compound  symmetry  functional  elastic constant C44 [GPa]  Poisson's ratio (Hill average)  longitudinal speed of sound in a polycrystal [km/s]  transverse speed of sound in a polycrystal [km/s]  elastic Debye temperature [K]
trigonal Cd5ZnSSe5  No. 156  SevenNet-0 (machine-learned potential)  11.71  0.371  3.497  1.585  174.6